DFT results

LaIrAl<sub>4</sub> (space group Pmma) / r2SCAN (remark: metallic, and in good metals electrons carry most of the heat) / K/G 1.58 / P-wave velocity V<sub>P</sub> 5.39 km s⁻¹ / transverse elastic wave velocity v<sub>t</sub> 3.16 km s⁻¹ / average speed of sound 3.51 km s⁻¹ / Debye temperature θ<sub>D</sub> 390 K / κ<sub>ph</sub>,min 0.91 W/mK
Hf<sub>3</sub>Nb<sub>2</sub>B<sub>6</sub> (space group Cmmm) / r2SCAN / ω<sub>p</sub> 4.26 eV / Fermi velocity v<sub>F</sub> (rms) 5.66 ×10⁵ m/s / resistivity–mean free path product (ρλ) 16.4 ×10⁻¹⁶ Ω m² / minimum plasma energy ħω_p 2.87 eV / maximum plasma frequency 6.01 eV / ρλ product along the best axis 8.41 ×10⁻¹⁶ Ω m²
AcCO (space group C2/m) / r2SCAN / energy separation between the two highest valence bands 0.30 eV
Ca3Pd4 (space group R-3) / r2SCAN / bulk elastic modulus 58 GPa
K<sub>3</sub>TlNp<sub>2</sub>Se<sub>6</sub> (space group C2/m) / r2SCAN+rVV10 shifted to the HSE06 gap / calculated onset energy in excess of the band gap E<sub>g</sub> 0.21 eV / direct optical absorption onset E<sub>onset</sub> at 10 μm⁻¹ 2.61 eV / α at 589 nm (direct transitions only) 4.3 per μm / theoretical maximum power conversion efficiency of a 0.5 μm thick solar cell from direct absorption 26.7 %
Ce<sub>4</sub>Te<sub>3</sub>S<sub>4</sub> (space group C2/m) / r2SCAN+rVV10 / total magnetic moment per atom 0.00 μB per atom
Ca<sub>2</sub>Au<sub>6</sub>Sn (space group P-3m1) / r2SCAN / stiffness matrix element C<sub>11</sub> 105 GPa / stiffness matrix element C<sub>12</sub> 71.6 GPa / stiffness matrix element C<sub>13</sub> 80.8 GPa / stiffness matrix element C<sub>33</sub> 119 GPa / stiffness matrix element C<sub>44</sub> 26.6 GPa / stiffness matrix element C<sub>14</sub> 14.5 GPa
C12H14N2O6P2Zn (space group P-1) / r2SCAN+rVV10 / CB effective mass m<sub>n</sub>* within the layers 7.4 m₀ / electron effective mass for density of states calculations 11 m₀ / conduction-band effective DOS at 300 K 9.8e+20 cm^-3 / energy separation to the next conduction band 0.05 eV / m<sub>h</sub>* 5.5 m₀ / in-plane effective mass of holes 3.8 m₀